Si(100)-2×1 with both atoms of every dimer capped by a single H, reaction Si-H* + HfI4 → Si-HfI3* + HI (ligand exchange on a hydrogen-ended surface), 1.18 nm² surface cell | r2SCAN+rVV10 (remark: not checked against measurements) | adsorption energy before reaction (negative if bound): -0.46 eV | reaction energy (from the separated reactants to the separated products): 1.28 eV | reaction energy (from the separated reactants to the adsorbed products, before desorption): 0.94 eV | desorption energy of the gaseous product: 0.34 eV
polar orthorhombic (Pca21) Hf0.5Zr0.5O2 with Nd on 12.5% of the cation sites and compensating vacancies on 3.12% of the O sites, stress-free, one quasi-random Hf14Zr14Nd4O62 cell | r²SCAN (remark: not checked against measurements) | Hill bulk modulus: 192 GPa | Hill shear modulus: 85 GPa
monoclinic HfO2 (space group P21/c), F on O's site next to N on O's site, charge -1, spin 1/2, on the O site with 4 Hf at a mean 2.20 Å and the O site with 3 Hf at a mean 2.08 Å, about C1 symmetry, nucleus: Hf with 7 O at 2.05 to 2.26 Å, 5.65 Å from the atom with the most spin | HSE06 (remark: hardly checked against measurements for such a metal; the orbital term is left out, and may be large; the isotropic part lacks core polarization) | isotropic ¹⁷⁷Hf hyperfine coupling a: 18.1 MHz | axial ¹⁷⁷Hf hyperfine coupling b (A∥ = a + 2b): -0.46 MHz
isolated Be⁰–Sc⁰ atom pair, collision treated classically, repulsive wall only, lowest state found, as a function of relative translational energy | scalar-relativistic PBE0 (remark: not checked against measurements) | momentum-transfer cross section (at 100 eV): 1.85 Å² | momentum-transfer cross section (at 300 eV): 0.914 Å² | momentum-transfer cross section (at 1000 eV): 0.357 Å² | momentum-transfer cross section (at 3000 eV): 0.131 Å²